Computed values

hexagonal NbBaO3 (P6_3/mmc) | r²SCAN | closest Nb–O contact distance: 2.06 angstrom | closest Ba–O contact distance: 2.92 angstrom
monoclinic Co4ZnO8 (C2/m) | r2SCAN+U | closest Co–O contact distance: 1.85 angstrom | closest Zn–O contact distance: 2.11 angstrom